Ba2NH (P-3m1), S dopant on a N site, 1 in 9 | GGA-PBEsol (remark: doubtful) | net spin moment of the cell: 0.331 μB | largest spin moment on one atom: 0.006 μB
TaAs (I41md), W dopant on an As site, 1 in 18 | r²SCAN | lattice constant a: 3.480 Å | lattice constant c: 11.52 Å | mean distance from the doped site to its 6 nearest neighbours: 2.648 Å | change in volume per atom: 0.411 %
TiVC2 (P63/mmc) | GGA-PBEsol | elastic constant C33: 461.5 GPa | elastic constant C44: 111.3 GPa | Poisson's ratio (Hill average): 0.293 | longitudinal speed of sound in a polycrystal: 9.378 km/s | transverse speed of sound in a polycrystal: 5.072 km/s | elastic Debye temperature: 802.3 K
ordered CdS0.75Te0.25(010) (Cm), 10.6 Å film | HISS+SOC | calculated smallest direct gap: 2.614 eV
Co8Li3ZnGe4 (I4/mmm) | BEEF-vdW (remark: doubtful: it includes the strain energy of another functional's geometry) | energy of mixing from Co2ZnGe and Co2LiGe in the P4/mmm structure: -25.59 meV/atom
Zr10Ga3Bi3 (P-62m), neutral Bi monovacancy, 32-atom cell | HSE | density of states within about 0.4 eV of the Fermi level: 0.563 states/eV per atom
Ru4Ni(010) (Immm), 3.7 Å film | HSE (remark: doubtful: it includes the strain energy of another functional's geometry) | surface energy: 3.07 J/m2
RhCu (I41/amd) | HSE (remark: doubtful: it includes the strain energy of another functional's geometry) | formation energy: 0.06 eV/atom
Na2HOBr (P21/m), (010) surface, 7.4 Å film | r2SCAN+D4 | ionization energy: 5.99 eV
FeCoAl12 (Amm2), neutral antisite Co on the Al sublattice (next to 10 Al and 1 Fe), 28-atom cell | r²SCAN | density of states within about 0.4 eV of the Fermi level: 0.331 states/eV per atom
CrSbS3 (Pnma), P substituting for S (next to 2 Cr and 1 Sb), 1 in 24 | PET-OMat-S (machine-learned potential) | substitution energy: 1.17 eV
TaSe2 (R-3m), sheet, 3 layers | rVV10 | density of states within about 0.2 eV of the Fermi level: 0.593 states/eV per atom
TiNb4Ge3(101) (I4/mcm), 11.2 Å film | HSE12s | work function: 4.10 eV
Ba3NF3 (P21/m) | PET-MAD-S 1.6 (machine-learned potential) (remark: without LO-TO splitting) | highest zone-center phonon frequency: 360 cm-1
Gd2Tl (P63/mmc) | MS-B86bl | net magnetic moment: 5.12 μB/atom
Ti4Al5 (I4/mmm), neutral Al vacancy (next to 6 Al and 6 Ti), 27-atom cell | r2SCAN+rVV10 | density of states within about 0.4 eV of the Fermi level: 0.733 states/eV per atom
TiBi4(001) (C2/c), 9.0 Å film | HSE (remark: doubtful: it includes the strain energy of another functional's geometry) | surface energy: 0.45 J/m2
GaBi (P2/m) | r²SCAN (remark: doubtful) | density of states within about 0.4 eV of the Fermi level: 0.434 states/eV per atom
Pb2Sn8SeSTe8 (Cmmm) | GGA-PBEsol | energy of mixing from PbSn4SeTe4 and PbSn4STe4 in the I4/mmm structure: 0.156 meV/atom
SrZn2Sn2(100) (P21/m), 4.7 Å film | HSE (remark: doubtful: it includes the strain energy of another functional's geometry) | surface energy: 0.62 J/m2
Pt3Ag2(10-11) (R-3m), 9.6 Å film | EAM (force field) | surface energy: 1.84 J/m2
Hf2AlC MAX phase(11-20), 6.5 Å film | GGA-PBEsol | density of states within about 0.2 eV of the Fermi level: 0.645 states/eV per atom
TaRhCo4 (F-43m), Hf dopant on a Ta site, 1 in 4 | GGA-PBEsol | substitution energy: -0.49 eV
Ta3W5C3N5 (Pm), neutral N monovacancy (site 2 of 5), 32-atom cell, from the pure elements | GGA-PBEsol | formation energy: 1.34 eV